Calculated properties

1. Mg1 O1, manganese incorporated on the magnesium sublattice, charge +1, spin 2, about D4h symmetry, nucleus: Mg with 6 O at 2.07 to 2.12 Å, 2.99 Å from the atom with the most spin, mean of 4 alike: HSE06 ²⁵Mg nuclear quadrupole coupling constant 1.17 MHz, electric field gradient asymmetry parameter 0.60, spin-up minus spin-down electron count in the atom's Voronoi cell 0.001 electrons, l = 0 projected spin population in the atom's PAW sphere 0.001 electrons